Task: estimate the HSE06-D3(BJ)//r²SCAN+rVV10 result for tricarbonyl(trimethylenemethane)ruthenium adsorbed on a full inhibitor layer of tris(dimethylamino)(methyl)silane (bound by SiMe(NMe2)3 + H* → SiC5H15N2* + C2H7N; 1.4 per nm²) on amorphous SiO2 with 4.1 OH per nm² (1.45 nm² cell) (remark: not checked against measurements; one patch of a glass that a learned potential made; the slab has a lower form).
Answer: E_ads of the molecule (negative = bound) -0.69 eV

Task: estimate the transition-state theory on rev-vdW-DF2//r²SCAN+rVV10 result for the reaction tBuCOOH → C5H9O2* + H* (by C-H scission; tBuCOOH = pivalic acid) on bare Mo(110) (1.12 nm² cell, gas at 10 Pa) (remark: this method missed its lab check on sticking probabilities; with estimated vibrations).
Answer: base-10 logarithm of the unimolecular rate constant from the adsorbed state in s⁻¹ at 250 °C 6.0

Q: What does B2GP-PLYP-D3(BJ)//ωB97X-D3(BJ) give for the gas-phase dissociative ionization e⁻ + MoOBr3 → MoBr3⁺ + O + 2 e⁻ (remark: not checked against measurements)?
A: The Eth (thermochemical, 0 K) is 14.89 eV.

Task: estimate the ωB97X-D3(BJ) result for gaseous SnH2(C2H4)⁻ (doublet, in loosely held pieces, anion of: (ethylene)dihydridotin).
Answer: vibrational zero-point energy 1.674 eV

Task: estimate the r²SCAN+rVV10 result for a surface As atom (bonded to 3 Ga, and to Mo of the adsorbate; 0.3 Å below the adsorbate-free surface's top heavy atom) beside the adsorbed product of the step MoO2Cl2 → MoO2Cl* + Cl* on clean GaAs(110) slab (coverage 0.74 per nm²) (remark: the product may have lower forms).
Answer: smallest bond length d(As–Ga) 2.50 Å, distance from As to its farthest bonded Ga neighbor 2.63 Å and r(As_surf–Mo_ads) 2.46 Å

Task: estimate the B2GP-PLYP-D3(BJ)//ωB97X-D3(BJ) result for gaseous Ti(C5Me5)(OMe)3 (name: trimethoxo(pentamethylcyclopentadienyl)titanium) (remark: not checked against measurements).
Answer: vertical ionisation energy (VIE) 7.73 eV, adiabatic ionization energy 7.05 eV, adiabatic electron affinity Eea 0.14 eV and anion vertical detachment energy 0.64 eV

Task: estimate the r²SCAN + T-matrix and Boltzmann transport result for O(P) in zinc-blende indium monophosphide (F-43m) (neutral, 1 unpaired electron, 1e20 defects/cm³) (remark: this method missed its lab check; leaves out scattering by the defect's spin or reorientation).
Answer: mean inverse phonon lifetime at 0.5 THz from the defect mass difference alone 0.00085 ns⁻¹, mean inverse phonon lifetime at 1 THz from the defect mass difference alone 0.017 ns⁻¹, mean inverse phonon lifetime at 1.5 THz from the defect mass difference alone 0.14 ns⁻¹, mean inverse phonon lifetime at 2 THz from the defect mass difference alone 0.73 ns⁻¹ and mean inverse phonon lifetime at 3 THz from the defect mass difference alone 0.56 ns⁻¹

Q: What does ωB97X-D3(BJ) give for gaseous NiCl2(PH3)⁺ (doublet, cation of: dichloro(phosphine)nickel)?
A: The maximum Hirshfeld spin population ρs(Cl) is 0.11 and the Hirshfeld spin population on the PH₃ ligand is -0.09.

Task: estimate the r²SCAN+rVV10 result for one Cu atom on free-standing monolayer 1T-HfSe2 with two Se vacancies, one in each face and as close as they can be (where it lands, in a periodic sheet of 46 atoms).
Answer: highest occupied eigenvalue aligned to the electrostatic vacuum potential on the atom's side -4.89 eV and E_LUMO vs. vacuum level on the side with the atom -4.79 eV

Q: What does PBEsol on r²SCAN geometries give for the Si primary knock-on atom (PKA) in Si (elemental silicon) (Fd-3m) (bonded to 4 Si, 144-atom cell at 0 K, kicked along [-0.46 -1 -0.53], 60° from pointing at a bonded neighbour, on a line that passes 0.8 Å from the Si atom 4.4 Å ahead, one trajectory after a recoil of 13.1 eV) (remark: not checked against measurements)?
A: The excess potential energy ΔE_pot over the pristine lattice at the trajectory's highest-energy snapshot is 9.52 eV.

Q: What does RPBE//rev-vdW-DF2 give for surface decomposition of CH2CHCH* to CHCHCH* + H* on the Al termination of θ-CuAl2(001) (remark: not checked against measurements)?
A: The reaction energy at infinite separation of the adsorbed species is 0.27 eV.

Q: What does r2SCAN give for a Ge dangling bond (backed by two Si and one Ge) with added F near the interface of SiO2 on relaxed Si0.25Ge0.75(001) (1.4 Å into the Si0.25Ge0.75 from interface 1) (remark: one site in one model; the site was built around H, so may be tight; a lower structure may be missing; not checked against measurements)?
A: The binding energy with respect to atomic F (positive = exothermic binding), q = 0 → 0 is 4.75 eV, the energy cost of removing the bound F as a free atom with the Fermi energy at the valence band edge Ev of Si0.25Ge0.75 is 4.75 eV, the binding energy relative to an isolated F atom with the Fermi level at midgap of Si0.25Ge0.75 (positive = bound) is 4.75 eV and the E_bind(F) (isolated-atom reference, exothermic positive, EF = E_CBM of Si0.25Ge0.75) is 4.56 eV.

Task: estimate the r2SCAN result for a Ga atom (bonded to 4 O; 3.43 Å from the defect) at an O vacancy (charge +2; the missing O was bonded to 1 Ga and 2 Zn; nearest metals Zn at 2.1 Å, Zn at 3.1 Å, Zn at 3.3 Å, Zn at 3.4 Å and In at 3.4 Å) in amorphous InGaZnO4 of low density (5.24 g/cm³) (remark: such values missed their lab check; a learned potential made the glass; includes a lasting rearrangement of the glass).
Answer: gallium-71 quadrupolar coupling C_Q -8.2 MHz and quadrupolar asymmetry parameter ηQ 0.83

Q: What does r²SCAN with HSE06 band edges give for In(Ca) in α-calcium difluoride (in the growth that favours it most, with chemical potentials relative to the elements of 0 eV for In and -5.21 eV for Ca) (remark: the defect may not keep this charge in a larger cell; an unsure finite-size correction; not checked against measurements)?
A: The energy of formation for net charge -4 with the electron chemical potential at the VBM is 34.94 eV.

Q: What does PBE0-D3(BJ) give for the gas-phase reaction W(NEtMe)6 + NH3 → W(NH2)(NEtMe)5 + HNEtMe (remark: not checked against measurements)?
A: The ΔH_rxn at 298 K is -6.0 kJ mol⁻¹ and the molar reaction entropy Δ_rS_m at 298 K and 1 bar is 53 J/(mol K).

Q: What does HSE06 on r²SCAN+rVV10 geometries give for polar o-Hf0.5Zr0.5O2 co-doped with cation-site Al (12.5%) and anion-site F (6.25%) (stress-free, one quasi-random Hf14Zr14Al4O60F4 cell, uniform polarization reversal through the tetragonal structure) (remark: not checked against measurements; a more distorted form of the stress-free polar phase is lower; the tetragonal structure is distorted)?
A: The polarisation switching barrier is 46.6 meV per formula unit.